First-principles data

N12-SX predicts that a freestanding sheet of rhombohedral SrS₂O₆ (strontium dithionate) [R3] (2 layers) (remark: doubtful: the cells may differ in a second way, such as a distortion that only some of them made, so their differences needn't come from the stated change) has a theoretical min. direct gap of 7.577 eV.